## InAlSb2 (R3m), (11-20) surface, 4.4 Å film
LDA results
mean nearest-neighbor separation: 2.653 Å
z_max − z_min of the slab's atomic positions: 2.989 Å
shortest nearest-neighbor distance: 2.608 Å

## trirutile Li2TiF6 (001) surface, film thickness 9.1 Å
r2SCAN results
mean nearest-neighbor separation: 1.880 Å
z_max − z_min of the slab's atomic positions: 7.137 Å
shortest nearest-neighbor distance: 1.852 Å

## ZrPtSi2 (100) surface (Pmn2_1, no. 31), film thickness 12.3 Å
PBE results
mean nearest-neighbor separation: 2.555 Å
z_max − z_min of the slab's atomic positions: 10.41 Å
shortest nearest-neighbor distance: 2.464 Å

## HgSnNP (11-20) surface (P3m1, no. 156), film thickness 5.9 Å
PBE results
mean nearest-neighbor separation: 2.182 Å
z_max − z_min of the slab's atomic positions: 4.515 Å
shortest nearest-neighbor distance: 1.969 Å

## Ga2AlSb3 (100) surface (Imm2, no. 44), film thickness 4.4 Å
PBE results
mean nearest-neighbor separation: 2.644 Å
z_max − z_min of the slab's atomic positions: 2.827 Å
shortest nearest-neighbor distance: 2.642 Å

## SnSSe (C2/m, no. 12), two-dimensional structure, 3 layers thick
PBE+D3(BJ) results
mean nearest-neighbor separation: 2.626 Å
thickness excluding van der Waals radii: 15.14 Å
mean interlayer d-spacing: 5.948 Å

## MgPbO2 (P4mm), sheet, 2 layers
rev-vdW-DF2 results
mean nearest-neighbor separation: 2.145 Å
thickness excluding van der Waals radii: 24.32 Å
mean interlayer d-spacing: 13.55 Å

## Hf4TeS7, two-dimensional structure
r2SCAN results
mean nearest-neighbor separation: 2.562 Å
thickness excluding van der Waals radii: 3.336 Å
unit-cell parameter a: 7.356 Å
mean interatomic distance between sulfur and its 3 nearest neighbouring atoms: 2.541 Å
mean interatomic distance between tellurium and its 3 nearest neighbouring atoms: 2.890 Å